{"formula": "double perovskite lanthanum magnesium titanate", "case": "(010) surface", "xc": "the study of adsorption in HSE06+D4 (starting from r2SCAN's structures)", "OH adsorption energy (HSE06+D4) [eV]": 1.05}
{"formula": "NiGeO3", "sg": "R-3", "case": "(0001) surface", "xc": "the study of adsorption in HSE06+D4 (starting from r2SCAN's structures)", "OH adsorption energy (HSE06+D4) [eV]": 1.31}